crystal  space group  case  functional  remark  result
GeSe (germanium(II) selenide)  R-3m, #166  freestanding sheet, thickness of 3 layers  MVS  -  CBM effective mass 0.33 m0
Se8Te3O  C2, #5  -  M06-2X  -  optical reflectivity at a wavelength of 589 nm 30.10 %; index of refraction at 589 nm 3.431; extinction coefficient κ (λ = 589 nm) 0.000; index of refraction at 193 nm 1.869; extinction coefficient κ (λ = 193 nm) 3.611
Hf3S2SeTe3  R3  sheet, 4 layers  optB88-vdW  doubtful  electron work function 4.81 eV
BaN3Cl  P21/m, #11  (010) face, 8.9 Å slab  r2SCAN+SOC  doubtful: it includes the strain energy of another functional's geometry  surface energy σ 0.36 J/m²